Computed values

compound; space group; system; functional; remark; result
TiVO4; Pnc2; -; DFT (LDA); -; magnetic moment 0.17 μB/atom
CuPS3; P4_2/mnm; under an applied pressure of 6 GPa; DFT (PBEsol); without LO-TO splitting; highest zone-center phonon 579 cm-1
W5Mo4; I4/mmm; -; optB88-vdW; -; density of states within about 0.2 eV of the Fermi level 0.531 states/eV per atom
Na2LiRhH6; P-3m1; +0.8% (0001) biaxial strain; hybrid DFT (HSE06); -; theoretical band gap 4.03 eV
IrIn2; C2/m; +4.5% (001) biaxial strain; MACE-MPA-0 (machine-learned potential); -; "energy relative to the unstrained cell 24.02 meV/atom; mean in-plane stress, positive in tension 3.808 GPa"
SnGe3S2Se2; R3m; -; HSE12s; doubtful: it relaxed to a cell whose proportions differ from the given one's by over 8%; theoretical smallest direct gap 0.603 eV
aluminum monoxycarbide (Al2CO); R-3m; +1% (11-20) biaxial strain; vdW-DF; -; "energy relative to the unstrained cell 2.382 meV/atom; mean in-plane stress, positive in tension 3.564 GPa"
Sb2S2Se; R-3m; -; PET-MAD-S 1.6+D3(BJ) (machine-learned potential); without LO-TO splitting; highest zone-center phonon 282 cm-1